Calculated properties

1. Nb<sub>2</sub>Cr<sub>2</sub>CN(110) slab (P4mm, #99), 4.3-Å-thick slab: DFT (PBEsol) (remark: doubtful) surface formation energy 2.25 J/m²
2. Ga2AlSb3 (P3m1), (11-20) surface, 4.3 Å film: PBEsol+D3(BJ) (remark: doubtful: it includes the strain energy of another functional's geometry) surface formation energy 0.74 J/m²
3. Nb<sub>3</sub>Co<sub>8</sub>(100) slab (C2/m, #12), 4.0-Å-thick slab: DFT (PBE) surface formation energy 2.54 J/m²
4. antifluorite Be<sub>2</sub>B(111) slab, 13.2-Å-thick slab: DFT (PBEsol) surface formation energy 2.11 J/m²
5. InAl4P5 (R3m), (11-20) surface, 5.9 Å film: DFT (PBEsol) surface formation energy 0.95 J/m²
6. MnP-type PtSi(010) slab, 3.6-Å-thick slab: SevenNet-l3i5 (machine-learned potential) surface formation energy 1.13 J/m²
7. CaPd<sub>2</sub>As<sub>2</sub>(100) slab (I4/mmm, #139), 6.4-Å-thick slab: DFT-LDA (remark: doubtful: it includes the strain energy of another functional's geometry) surface formation energy 1.02 J/m²
8. vacancy-ordered double perovskite K<sub>2</sub>PtBr<sub>6</sub>(111) slab (Fm-3m, #225), 6.1-Å-thick slab: r2SCAN+rVV10 (remark: doubtful: it includes the strain energy of another functional's geometry) surface formation energy 0.14 J/m²
9. BiSbO4 (Cmmm), (010) surface, 14.9 Å film: DFT (PBE) surface formation energy 0.26 J/m²
10. rhombohedral Sb(10-11) slab (R-3m, #166), 10.8-Å-thick slab: WC (remark: doubtful: it includes the strain energy of another functional's geometry) surface formation energy 0.46 J/m²
11. LaTiSi<sub>2</sub>(100) slab (Pmn2<sub>1</sub>, #31), 3.7-Å-thick slab: PET-MAD-S 1.6 (machine-learned potential) surface formation energy 1.21 J/m²
12. TiFeB<sub>2</sub>(100) slab (Pmn2<sub>1</sub>, #31), 7.5-Å-thick slab: DFT (PBE) (remark: not the ground state) surface formation energy 3.05 J/m²
13. WIrO<sub>4</sub>(010) slab (Cmmm, #65), 9.9-Å-thick slab: DFT-LDA surface formation energy 1.33 J/m²
14. ordered Sn<sub>0.25</sub>Si<sub>0.75</sub>C(11-20) slab (P3m1, #156), 8.1-Å-thick slab: PBE+D3 (remark: doubtful: it includes the strain energy of another functional's geometry) surface formation energy 2.19 J/m²
15. ScGaAlN<sub>3</sub>(11-20) slab (P3m1, #156), 9.7-Å-thick slab: r2SCAN meta-GGA surface formation energy 1.66 J/m²
16. Al2InGaO6 (P-3m1), (10-10) surface, 8.2 Å film: PET-OMAD-S (machine-learned potential) surface formation energy 1.12 J/m²